{"compound": "Cs2AlAsS", "space_group": "#12", "method": "HSE06+D3", "formation enthalpy [eV atom⁻¹]": -1.1}
{"compound": "Dion–Jacobson CsBa2Ta3O10", "method": "r2SCAN", "formation enthalpy [eV atom⁻¹]": -3.2}